compound	symmetry	system	functional	remark	dipolar hyperfine constant T for ⁴⁷Ti (A∥ = a_iso + 2T) [MHz]
MgO	Fm-3m	Ti on Mg's site next to a vacancy of Mg, charge -2, spin 1, about C2v symmetry, nucleus: Ti with 6 O at 2.09 to 2.21 Å, part of the defect and with the most spin	r2SCAN on HSE06 geometries	transition-metal guests' couplings missed their lab check; the orbital term is left out, and may be large; in a test radical the isotropic part was over 25% off the all-electron value	-7.24